With GGA-PBEsol, we obtain for Ta₅Ru (Cmmm, orthorhombic) ([010]–[100] shear strain: +3%) a density of states within about 0.2 eV of the Fermi energy of 0.741 states/eV per atom, a ΔE vs. the undeformed cell of 3.449 meV per atom and a shear component of the stress tensor of 2.303 GPa. Calculations on Sr₂Ca₄SeTe₅ (C2/m, monoclinic) (+2% strain applied along the [010] axis) with HSE06 yield a calculated lowest direct bandgap of 2.941 eV, an orientationally averaged effective hole mass (harmonic average) of 0.361 m_0, a ΔE vs. the undeformed cell of 2.162 meV per atom and a σ_uniaxial (tensile > 0) of 1.079 GPa. With HSE06, we obtain for CaLaAl₄ (F-43m, cubic) a calculated bandgap of 0.00 eV. Calculations on Ca2AlGaN2 (P4mm) with HSE06 (remark: doubtful) yield a density of states within about 0.4 eV of the Fermi energy of 0.096 states/eV per atom. With r²SCAN, we obtain for Mg₅Ag₃ (Cmmm, orthorhombic) an atomic volume of 18.7 A^3/atom. Calculations on CCl₄ (Cmc2₁, orthorhombic) with r2SCAN+D3(BJ) yield an atomic volume of 25.5 A^3/atom. Calculations on Sb₂S₃ (P2₁/m, monoclinic) with r2SCAN+D4 yield an orientationally averaged effective hole mass (harmonic average) of 0.280 m_0 and a median ħω of optical transitions of 3.105 eV. With rev-vdW-DF2, we obtain for Ga₆Te₂Se₃S (P3m1, trigonal) a me* of 0.11 m_0. With evGW0@r2SCAN, we obtain for Ca₅Bi₂O₂ (P4/mmm, tetragonal) (+1.2% (001) biaxial strain) a strong-absorption onset (α = 10 μm⁻¹) of 2.766 eV, a 589 nm reflectivity of 23.11 %, a n(589 nm) of 2.851, an extinction coefficient k at 589 nm of 0.001, a n(193 nm) of 1.482 and an extinction coefficient k at 193 nm of 2.313. With GGA-PBEsol, we obtain for NiHgC6N6 (Fm-3m) a calculated lowest direct bandgap of 2.922 eV. Calculations on PdAu (R-3m, rhombohedral) with LDA yield an E_f of -0.03 eV per atom. With ωB97X, we obtain for CsRb₂MnO₄ (I-42m, tetragonal) (under 0.5 GPa pressure) a calculated bandgap of 8.91 eV.